Calculated properties

| Formula | Space group | Functional | Result |
|---|---|---|---|
| ordered Al0.25Ga0.75N | Pmm2, orthorhombic | PBE+D3(BJ) | D_calc 4.812 g/cm3; average nearest-neighbour interatomic distance 1.842 Å; a-axis lattice constant 3.205 Å; cell length b 5.669 Å; unit-cell parameter c 5.549 Å; average of the 3 shortest interatomic distances from the Ga site 1.859 Å |
| NbMoSe2Te2 | P-6m2, hexagonal | rev-vdW-DF2 | D_calc 7.136 g/cm3; average nearest-neighbour interatomic distance 2.669 Å; a-axis lattice constant 3.494 Å; unit-cell parameter c 13.25 Å; average of the 6 shortest interatomic distances from the Nb site 2.615 Å |